First-principles data

Within optB88-vdW//rev-vdW-DF2, the reaction Ru(PhEt)(chd)* → Ru(PhEt)* + chd* on Ru(10-15) precovered with 5.9 O per nm² (1.69 nm² cell, PhEt: ethylbenzene, chd: 1,3-cyclohexadiene) (remark: the same calculation in rev-vdW-DF2 missed its lab check on clean surfaces' barriers; a bond is so stretched that an adsorbate may be little more than its pieces; the layer rearranges into a higher form than its reference, and a lower one may exist; the barrier may be far too high, as the path may not begin at the reactant's lowest pose; the search may have missed a lower arrangement of the layer; only an estimate, as no saddle converged) is found to have an activation barrier from the adsorbed reactant of 0.56 eV. Within r2SCAN+rVV10//rev-vdW-DF2, the reaction Ir(MeCp)(cod)* → Ir(cyclo[CCH2CH2CHCHCH2CH2CH])(MeCp)* + H* on Ir(211) precovered with 1.1 (MeCp) per nm² (1.82 nm² cell, cod: 1,5-cyclooctadiene) (remark: the same calculation in rev-vdW-DF2 missed its lab check on clean surfaces' barriers; an adsorbate's ring lies on the surface, and has nearly left its metal) is found to have an activation barrier from the adsorbed reactant of 0.11 eV.